{"formula": "CoNiSi4", "sg": "P4/nmm", "case": "(100) surface, 5.7 Å film", "xc": "PBE", "γ_surf [J m⁻²]": 1.54}
{"formula": "W7Mo", "sg": "P-4m2, tetragonal", "xc": "LAK", "near-Fermi-level density of states (DOS, window half-width ≈ 0.4 eV) [states/eV per atom]": 0.360}
{"formula": "SiSn", "sg": "P3m1, trigonal", "case": "neutral antisite Si on the Sn sublattice (Si_{Sn}) (next to 4 Sn), 24-atom simulation cell, Si-rich chemical potentials", "xc": "PET-MAD-S 1.6 (machine-learned potential)", "formation enthalpy [eV]": 0.36}
{"formula": "AuInSn", "sg": "R-3m, rhombohedral", "case": "(11-20) surface, film 7.0 angstroms in thickness", "xc": "PBEsol", "avg. NN distance rNN [Å]": 2.806, "slab thickness between the outermost nuclei [Å]": 4.918, "shortest nearest-neighbor distance [Å]": 2.758}